Computed values

| Formula | Symmetry | Case | Theory | Remark | Result | observed |
|---|---|---|---|---|---|---|
| body-centered tetragonal indium | - | (101) surface, d_slab = 13.8 Å | DFT-PBEsol | - | DOS within ~0.2 eV of EF 0.533 states/eV per atom | - |
| MnP-type PtGe | Pnma | (001) surface, 9.3 Å film | DFT-PBE | - | DOS within ~0.2 eV of EF 0.460 states/eV per atom | - |
| monoclinic hafnium diselenide (HfSe2) | C2/m, no. 12 | - | DFT (LDA) | - | volume per atom 23.4 Å3/atom | - |
| monoclinic BiSb5Se3Te6 | Cm, no. 8 | 2D form, 2 ML | r2SCAN+rVV10 | doubtful | electron affinity (EA) 4.42 eV | - |
| monoclinic Cs3P2Br7Cl2 | Cm, no. 8 | - | DFT-r2SCAN | - | crystallographic density Dx 3.844 g/cm^3; mean nearest-neighbor separation 2.702 Å; a 13.21 Å; b-axis length 7.670 Å; unit-cell parameter c 9.302 Å; β (conventional cell) 90.36 deg | - |
| rhombohedral HfZrCN | R3m, no. 160 | substitutional B on the C site (B_C), substituted fraction x = 1/7 | MACE-MPA-0 (machine-learned potential) | - | energy of substitution 1.14 eV | - |
| InGa3O6 | R3 | neutral In-on-Ga antisite (site 2 of 3), 40-atom cell | HSE06@PBE | - | theoretical widest DOS gap near the Fermi level EF 3.790 eV; theoretical energy gap between occupied and unoccupied states 3.790 eV | (In0.25Ga0.75)2O3 (alloy): band gap 4.55 eV (PLD film) |
| monoclinic Sc4AlN5 | C2/m, no. 12 | (100) surface, d_slab = 9.0 Å | DFT-r2SCAN | - | work function φ 3.40 eV | - |
| GaAl4As4Sb | Cm | neutral As vacancy (site 4 of 4), 30-atom cell, from the pure elements | TPSS | doubtful: it includes the strain energy of another functional's geometry | formation energy 3.76 eV | - |
| rhombohedral Sn2SSe | R-3m, no. 166 | (11-20) surface, d_slab = 4.1 Å | optB86b-vdW | - | theoretical Eg 1.23 eV | - |
| tetragonal HfZrN2 | I4_1/amd, no. 141 | (001) surface, d_slab = 6.8 Å | DFT-r2SCAN | doubtful: it includes the strain energy of another functional's geometry | surface energy γ 1.64 J/m2 | - |
| rhombohedral InGaPAs | R3m, no. 160 | (11-20) surface, d_slab = 6.1 Å | PW91 | - | surface energy γ 0.56 J/m2 | - |
| ScCu2AlO4 | P2/m | neutral Sc vacancy, 32-atom cell, from the pure elements | PET-OMat-S+D3(BJ) (machine-learned potential) | - | formation energy 9.88 eV | - |
| B1 cerium monotelluride | - | - | DFT-r2SCAN | doubtful: it includes the strain energy of another functional's geometry | formation energy from the elements -1.54 eV/atom | formation enthalpy -336 kJ/mol (calorimetry) |
| rhombohedral Sb3Se8 | R-3, no. 148 | - | DFT-PBEsol | - | volume per atom 25.9 Å3/atom | - |
| monoclinic TaMo3S5Te3 | Pm, no. 6 | - | r2SCAN+rVV10 | - | DOS within ~0.4 eV of EF 0.280 states/eV per atom | - |